Compound, Space group, System, Functional, Remark, DOS within ~0.4 eV of EF [states/eV per atom]
AuAg₁₄Bi, Amm2, "neutral Ag vacancy (V_Ag) (site 1 of 7), 32-atom simulation cell", GGA-PBEsol, -, 0.305
Hf₄TiC₂N₃, Immm, "C-site P (P_C), 1-in-6 replacement", SOGGA, -, 0.329
Ca2TiRh4As3, P-4m2, "Pb substituting for As (4-fold site), 1 in 9", HSE06, -, 0.448
TiIrO₄, Pmn2₁, -, HISS, "doubtful: the average over energy may be far from the value at the Fermi level itself, and can even change the other way", 0.229